Calculated properties

LaPS (Pnma) by r2SCANh => theoretical band gap 0.9 eV
Cs5AgO2Te (P4/mmm) by TPSS => theoretical band gap 1.4 eV
Na2SeS (P63mc), +1.6% biaxial strain in the (10-10) plane by QSGW => theoretical band gap 3.3 eV
C34H16 (P2_1/c), -1.5% equibiaxial strain in (001) by r2SCAN+D3(BJ) => theoretical band gap 1.5 eV
Ti2Nb4Mo8AlAg (C2/m), +1.6% [100] uniaxial strain by HSE => theoretical band gap 0.0 eV
Ge3Si3N8 (P-6) by HSE => theoretical band gap 4.9 eV
Na4In4As3P (P1) by HSE => theoretical band gap 0.8 eV
C7H10O5 (P2_1), at p = 3 GPa by HSE06+D3(BJ) => theoretical band gap 6.2 eV
tungsten niobium oxide WNb2O6 (C2), at the lattice parameters of WTi2O6 by GGA-PBEsol => theoretical band gap 0.0 eV
Li3NbS2Se2 (Cc), Cc-type order, 53% pairs of dissimilar atoms by HSE (remark: doubtful: a label or description may not fit the structure that was computed) => theoretical band gap 3.4 eV
indium orthoarsenate (InAsO4) (P2_1/c) by PBEsol0 => theoretical band gap 3.1 eV
Pb5Se3Te2 (C2/m), at p = 1.5 GPa by MN15 => theoretical band gap 1.8 eV
C34H42N6NiS4 (P-1), at p = 2 GPa by r2SCANh => theoretical band gap 1.1 eV
ZrPd5Ga (P4/mmm), -2% uniaxial strain along [001] by DFT-LDA => theoretical band gap 0.0 eV
scandium aluminum oxide Sc4Al2O (I4/mmm) by OFR2 => theoretical band gap 0.0 eV
copper zinc lead telluride Cu2ZnPbTe4 (Aem2), at the lattice parameters of Cu2ZnGeTe4 by HSE => theoretical band gap 0.0 eV
CdMg7S5Se3 (P3m1) by r2SCAN0 => theoretical band gap 4.3 eV
LiCdI3 (C2/m) by ωB97X => theoretical band gap 8.0 eV
Hf3Zr2C4N (R3m) by HSE => theoretical band gap 0.0 eV
Zr5SSe9 (P3m1) by HSE06+D3 => theoretical band gap 1.0 eV
intermetallic HfCr4Al3 (P4/mmm), at the lattice parameters of TaCr4Al3 by rVV10 => theoretical band gap 0.0 eV
intermetallic Fe5Sn (P-3m1) by HSE => theoretical band gap 0.0 eV
Pt5Cu (P-62m), +5.4% shear strain between [0001] and [1-100] by HSEsol => theoretical band gap 0.0 eV
TiHf2TaSi4 (Pmmm), +0.75% uniaxial strain along [100] by r²SCAN => theoretical band gap 0.0 eV
indium aluminum gallium selenide In2AlGaSe4 (P1) by r²SCAN => theoretical band gap 0.5 eV
Mn2Rh3Sb (P-3m1), +1.5% biaxial strain in the (0001) plane by r²SCAN => theoretical band gap 0.0 eV
Li2AgTaSeS3 (Cm), Cm-type order, 50% pairs of dissimilar atoms by DFT-LDA => theoretical band gap 0.6 eV
Sc4Te3S4 (C2/m) by M06-HF => theoretical band gap 6.5 eV
intermetallic NbPt (Pnma) by HISS => theoretical band gap 0.0 eV [measured: NbPt (phase not stated): band gap 0 eV (a metal, no gap)]
NaAgTlPO4 (I-4) by HSE => theoretical band gap 4.1 eV
yttrium aluminum chloride YAlCl6 (C2), -1% equibiaxial strain in (001) by B3LYP => theoretical band gap 6.3 eV
ScRh4Al3 (Pmmm) by r²SCAN => theoretical band gap 0.0 eV